Computed values

formula & symmetry & system & experiment & method & remark & result \\
\hline
Rb2I3BrF2 & Cmcm & Amm2 order with 50% unlike pairs & - & DFT-PBEsol & - & formation energy -1.47 eV per atom \\
InNi5 & Cmmm & spins ferromagnetic & - & DFT (r2SCAN) & doubtful & volume 12.0 Å³ per atom \\
Al4ScLa & Pmma & - & - & DFT-PBEsol & - & volume 19.8 Å³ per atom \\
RhTi5 & C2/m & +3.38% shear strain between [001] and [010] & - & vdW-DF3-opt1 & - & density of states within about 0.2 eV of the Fermi level 1.449 states/eV per atom \\
Mn2Ni3 & R-3m & -3.6% biaxial strain in the (10-10) plane & - & DFT-PBEsol & doubtful & net magnetic moment 0.22 μB per atom \\
Ta2LaGe2 & I4/mmm & -1.5% biaxial strain in the (100) plane & - & DFT (r2SCAN) & - & density of states within about 0.2 eV of the Fermi level 0.297 states/eV per atom; energy relative to the unstrained cell 4.248 meV/atom; mean in-plane stress, positive in tension -2.070 GPa \\
AlGa3In2As6 & C222 & +3% biaxial strain in the (001) plane, other dimensions held & - & hybrid DFT (HSE06) & doubtful: two programs disagree under PBEsol & energy relative to the unstrained cell 19.05 meV/atom \\
C8H6Cl2N2 & Pca21 & - & - & r2SCAN+D3(BJ) & - & mean electron effective mass 2.11 electron masses \\
Sr2Pd2Ag & P4/mbm & - & - & DFT (r2SCAN) & - & formation energy -0.47 eV per atom \\
CuZnCa2Ba2 & Amm2 & - & - & PET-OMat-S (machine-learned potential) & - & bulk modulus 18 GPa \\
Fe3Co3Mn2 & Fmmm & - & - & hybrid DFT (HSE06) & - & net magnetic moment 2.69 μB per atom \\
AlAu6 & R-3 & at 20 GPa & - & r2SCAN+D3(BJ) & - & density of states within about 0.2 eV of the Fermi level 0.272 states/eV per atom \\
AsTlF6 & R-3 & - & - & hybrid DFT (HSE06) & - & theoretical band gap 2.12 eV \\
Ar & R-3m & at 2 GPa & Ar (fcc, Fm-3m) at ambient pressure: band gap 14.2 eV & HSE06+D3 & - & theoretical band gap 10.60 eV \\
Ni2PtCoGe2 & P4mm & - & - & vdW-DF2 & - & theoretical band gap 0.00 eV \\
ScCa2SbO6 & Fm-3m & - & - & hybrid DFT (HSE06) & - & theoretical band gap 5.59 eV \\
Co5FePt6 & Immm & - & - & MACE-MPA-0 (machine-learned potential) & - & lowest optical phonon at the zone centre (negative if imaginary) -86.19 cm⁻¹ \\
Zn2Cd3Se3Te2 & Cm & - & - & PET-OMat-S (machine-learned potential) & - & shear modulus (Hill average) 18.03 GPa; Young's modulus (Hill average) 47.44 GPa; Poisson's ratio (Hill average) 0.315; longitudinal speed of sound in a polycrystal 3.527 km/s; transverse speed of sound in a polycrystal 1.831 km/s; elastic Debye temperature 197.1 K \\
Ta4RhIn & I422 & - & - & hybrid DFT (HSE06) & - & theoretical band gap 0.00 eV \\
Hf2Al2C & R-3m & - & - & PET-MAD-S 1.6 (machine-learned potential) & - & volume 17.5 Å³ per atom \\
ZnNiY2O6 & R-3 & on the lattice of Y2PdZnO6 & - & DFT (r2SCAN) & - & hole mass (harmonic mean over directions) 2.633 m_e \\
BiNS2F6 & Cmmm & +1.5% shear strain between [100] and [010] & - & PBEsol+D3 & - & theoretical band gap 2.18 eV \\
Ni3Ru & Pm-3m & - & - & DFT-PBEsol & - & bulk modulus 259 GPa \\
Al2Ga3P4Sb & R3m & -2.25% biaxial strain in the (11-20) plane, other dimensions held & - & hybrid DFT (HSE06) & - & theoretical band gap 0.33 eV \\